DFT results

Rh (Fm-3m), (110) facet by r2SCAN meta-GGA => γ_surf 2.7 J m⁻²
AlCTa3 (Cmcm), (001) facet by r2SCAN meta-GGA => γ_surf 2.6 J m⁻²
Cs2MoS4 (Pnma), (010) surface by r2SCAN+rVV10 => γ_surf 0.2 J m⁻²
Ca2O5Te (C2/c), (11-2) facet by r2SCAN meta-GGA => γ_surf 0.9 J m⁻²
AuI4In (P2_1/m), (12-1) facet by r2SCAN+rVV10 (remark: perhaps lowered by a distortion) => γ_surf 0.2 J m⁻²
BaO3Sb (Fm-3m), (311) facet by r2SCAN meta-GGA => γ_surf 0.3 J m⁻²
Pd2PrSi (Pnma), (011) facet by r2SCAN meta-GGA => γ_surf 1.2 J m⁻²
BeCdP4Sn2 (I-4), (103) facet by r2SCAN+rVV10 (remark: may be polar) => γ_surf 1.0 J m⁻²
Hf6NiAl2 (Ama2), (001) surface, no spin by r2SCAN meta-GGA => γ_surf 2.0 J m⁻²
spinel In2O4Zn (Fd-3m), (311) facet by r2SCAN meta-GGA (remark: may be polar) => γ_surf 1.3 J m⁻²
Na4VO4 (P-1), (101) surface by r2SCAN meta-GGA => γ_surf 0.6 J m⁻²
CsNaO4Zn3 (Cm), (001) facet by r2SCAN meta-GGA (remark: may be polar) => γ_surf 1.0 J m⁻²
defect chalcopyrite Ga2MgSe4, (101) facet by r2SCAN+rVV10 => γ_surf 0.6 J m⁻²
InPrRh (P-62m), (21-31) facet by r2SCAN meta-GGA => γ_surf 1.2 J m⁻²
Bi2O6W (C2/m), (101) facet by r2SCAN meta-GGA => γ_surf 0.5 J m⁻²
NiOZr3 (Cmcm), (010) facet, non-spin-polarized by DFT (PBEsol) => γ_surf 1.6 J m⁻²
crystalline pyrazine (C4H4N2), (001) facet by r2SCAN+rVV10 => γ_surf 0.2 J m⁻²
diopside (CaMgO6Si2), (010) facet by r2SCAN meta-GGA => γ_surf 1.1 J m⁻²
CaO6SrTi2 (Cmcm), (001) facet by r2SCAN meta-GGA => γ_surf 1.2 J m⁻²
Ag2O6TeZr (R3), (0001) facet by r2SCAN meta-GGA => γ_surf 0.3 J m⁻²
Mg5In3 (Fmmm), (012) surface by r2SCAN meta-GGA => γ_surf 0.5 J m⁻²
AsS6Sb3 (Pmc2_1), (012) facet by r2SCAN+rVV10 => γ_surf 0.3 J m⁻²
Cr2F12Zn (P-1), (001) facet by r2SCAN+rVV10 => γ_surf 0.1 J m⁻²
Mg4SeTe3 (Pmn2_1), (210) facet by r2SCAN meta-GGA => γ_surf 0.4 J m⁻²